DFT results

We ran HISS on an unbroken, regular In-O bond in the vicinity of the a-SiO2-on-a-InGaZnO4 interface (model no. 2) (0.4 Å into the amorphous SiO2 from interface 1, total charge 0, reaction: among the atoms of In-O + H2, a step that breaks H-H and forms In-H and O-H) (remark: one path at one site in one model; a more direct path may be much lower; not checked against measurements) and found that its apparent reaction barrier measured from the isolated neutral site and gaseous H2 is 1.82 eV.